DFT results

According to r2SCAN on HSE06 geometries, an aluminum atom occupying a silicon lattice site complexed with a magnesium atom occupying a silicon lattice site in 4H-carborundum [P63mc, hexagonal] (4H polytype, charge 0, spin 3/2, on the hexagonal site of Si and the quasi-cubic site of Si, about Cs symmetry, nucleus: C with 3 Si at 1.85 Å and 1 Al at 1.99 Å, 3.03 Å from the atom with the most spin) has a local spin population from Voronoi analysis of 0.078 electrons.
According to r2SCAN on HSE06 geometries, aluminum on a lattice site complexed with boron on a lattice site in C (carbon) [Fd-3m, cubic] (charge -1, spin 1/2, about C3v symmetry, nucleus: C with 4 C at 1.53 to 1.55 Å, 2.57 Å from the atom with the most spin, mean of 6 alike) has a local spin population from Voronoi analysis of 0.005 electrons.
At the r2SCAN on HSE06 geometries level, a nickel atom occupying a magnesium lattice site in rock salt magnesia (charge 0, spin 1, about Oh symmetry, nucleus: Ni with 6 O at 2.11 Å, part of the defect and with the most spin) shows a local spin population from Voronoi analysis of 1.660 electrons.
At the DD-PBE0 on HSE06 geometries level, a tin atom occupying a hafnium lattice site complexed with a lithium interstitial in monoclinic hafnium dioxide (charge 0, spin 1/2, about C1 symmetry, nucleus: Hf with 7 O at 2.03 to 2.27 Å, 3.94 Å from the atom with the most spin) (remark: this charge is never the stable one) shows a local spin population from Voronoi analysis of 0.012 electrons.